Formula  Space group  Method  VB1–VB2 splitting [eV]
SrGeN2  I-42d  DFT (r2SCAN)  0.34
K2Se3  Cmc21  r²SCAN+rVV10  0.11
NbCa2Na3O6  Fddd, No. 70  DFT (r2SCAN)  0.00
CdDyRbBr6  P-31c, No. 163  r²SCAN+rVV10  0.00
Er2O2Se  P-3m1, No. 164  DFT (r2SCAN)  0.00
Ta2LiNaS4  P-3m1, No. 164  DFT (r2SCAN)  0.73
ScSbO4  P21/c, No. 14  DFT (r2SCAN)  0.29
rock-salt TlCl  Fm-3m, No. 225  r²SCAN+rVV10  1.88
CsTiPS5  P-1  r²SCAN+rVV10  0.06
C13H9N3O6S4  P-1  r²SCAN+rVV10  0.05
In2Au2SeS3  C2, No. 5  r²SCAN+rVV10  0.16
CaPdF6  R-3m  DFT (r2SCAN)  0.08